Calculated properties

## ilmenite-type ZnTiO3 (space group R-3)
HSE06 results
net spin moment: 0.0 μB/atom

## Co$_{4}$W$_{2}$K$_{3}$As$_{6}$ (space group Immm, no. 71)
r2SCAN results
remark: the magnetic order is undecided
net spin moment: 0.3 μB/atom

## Al$_{4}$CuTi (space group P4/nmm, no. 129)
r2SCAN results
net spin moment: 0.0 μB/atom

## AlCu$_{2}$Sc (space group Fm-3m, no. 225)
r2SCAN+rVV10 results
net spin moment: 0.0 μB/atom

## SnSr$_{2}$O$_{4}$ (space group Pbam, no. 55)
r2SCAN results
net spin moment: 0.0 μB/atom

## Th3C2N (space group P-3m1)
r2SCAN results
net spin moment: 0.0 μB/atom

## Th2COF2 (space group P-4m2)
r2SCAN+rVV10 results
net spin moment: 0.0 μB/atom

## Zr$_{2}$LiTe$_{3}$ (space group P6$_{3}$/mmc, no. 194)
r2SCAN+rVV10 results
net spin moment: 0.0 μB/atom